Simulation summary

crystal  space group  system  theory  first inflection point of the Be K-edge with a full core hole [eV]  full-core-hole first-peak position in Be 1s XAS [eV]  cross-section σ at the first beryllium K-edge NEXAFS peak with a full 1s hole [Mb]  energy of the strongest Be K-edge peak (full core hole) [eV]
beryllium chloride (BeCl2)  Pa-3, no. 205  element: Be, hole: whole  r²SCAN, with a whole hole  117.6  118.0  28.360  118.0